Compound & Symmetry & Case & Method & Result \\
\hline
rhombohedral NbMoS$_{2}$Se$_{2}$ & R3m & - & rev-vdW-DF2 & formation energy -0.92 eV/atom \\
rhombohedral NaAlSSe & R3m & - & hybrid DFT (HSE06) & calculated band gap 2.06 eV \\
B2 HfCo & - & - & PET-OMat-S (machine-learned potential) & longitudinal speed of sound in a polycrystal 4.236 km/s; transverse speed of sound in a polycrystal 2.211 km/s; elastic Debye temperature 293.8 K \\
hexagonal Ni2AsBr & No. 187 & - & DFT (PBEsol) & lattice constant a 3.546 Å; lattice constant c 5.780 Å; density 7.181 g/cm³; mean distance to the nearest neighbour 2.446 Å; shortest distance from Ni to its first shell of neighbours 2.378 Å; longest distance from Ni to its first shell of neighbours 2.648 Å \\
monoclinic SnHfSi$_{2}$O$_{8}$ & Pm & - & MACE-MPA-0 (machine-learned potential) & bulk modulus 223 GPa \\
tetragonal Sr$_{3}$SnTi$_{2}$O$_{9}$ & P4/mmm & - & DFT (PBE) & volume 12.8 Å³/atom \\
K2CaC2O6 & R-3m & -1% biaxial strain in the (10-10) plane & MACE-MPA-0 (machine-learned potential) & energy relative to the unstrained cell 0.772 meV/atom; mean in-plane stress, positive in tension -0.855 GPa \\
CaSn3Se2S2 & P4/mmm & -2% biaxial strain in the (001) plane & DFT (LDA) & calculated band gap 0.00 eV \\